Simulation summary

crystal & symmetry & system & theory & computed smallest direct gap [eV] & experiment \\
\hline
CdS$_2$Zn & P$\bar{4}$m2, No. 115 & -0.8% strain applied along the [001] axis & HSE06 & 2.389 & - \\
CdTe$_6$Zn$_5$ & P31m, No. 157 & - & PBEsol & 1.109 & - \\
yttrium oxytelluride & I4/mmm, No. 139 & - & TASK & 3.653 & - \\
carbon ditelluride & Pa$\bar{3}$, No. 205 & - & B3LYP & 2.371 & - \\
zinc-blende aluminium antimonide & - & (001) in-plane biaxial strain of -3.6%, no out-of-plane cell relaxation & HLE17 & 2.143 & unstrained AlSb (F-43m): smallest direct gap 2.22 eV (300 K, optical) \\
AgNaRb$_2$S$_4$Ti & C222, No. 21 & - & HSE06 & 2.847 & - \\
LiHfNO & P-6m2 & - & r²SCAN & 2.296 & - \\
As4Se3Te3 & Cm & -1% biaxial strain in the (100) plane & rMS-RPBEl & 0.511 & - \\